DFT (r2SCAN) predicts that Ru_i at the 90° Shockley partial in Si in Fd-3m (Burgers vector 1/6⟨112⟩, line along ⟨110⟩, glide plane (111), core structure: glide set, with the double-period reconstruction, one defect per 15.4 Å of line) has a distance from Ru to its nearest atom (at the core, charge 0) of 2.26 Å, a Löwdin charge of Ru (at the core, charge 0) of 0.04 e, a distance of its best site from the core's centre (charge 0) of 3.4 Å and an excess Voronoi volume of its best site in the clean core (charge 0) of 3.2 %.
DFT (r2SCAN) gives an extra Ru atom in amorphous La2Hf2O7 (charge -1, mean over cells' lowest sites) (remark: this method missed its lab check; a learned potential made the glass) a distance from Ru to its nearest atom of 2.05 Å.